Computed values

Q: What does DFT-PBEsol give for L12 AuCu3 (Pm-3m)?
A: The elastic constant C44 is 80.15 GPa, the Poisson's ratio (Hill average) is 0.352, the longitudinal speed of sound in a polycrystal is 4.425 km/s, the transverse speed of sound in a polycrystal is 2.116 km/s and the elastic Debye temperature is 302.8 K.
When it is measured, the C44 is 66.3 GPa (fcc, single crystal, ordered) and the Debye temperature is 285 K (calorimetric, low-temperature limit).

Task: estimate the DFT-PBEsol result for BeTe (F-43m).
Answer: elastic constant C44 50.79 GPa, Poisson's ratio (Hill average) 0.224, longitudinal speed of sound in a polycrystal 4.751 km/s, transverse speed of sound in a polycrystal 2.834 km/s and elastic Debye temperature 333.1 K